Crystal & Space group & Case & Theory & Density of electronic states g(E) within roughly 0.2 eV on either side of the Fermi level [states/eV per atom] & DOS spin polarization near E$_F$ [%] & Largest on-site spin moment [μ_B] \\
\hline
CrNb$_2$CN$_2$ & Immm & +3.6% biaxial strain in the (001) plane & PBE & 0.582 & 32.52 & 2.776 \\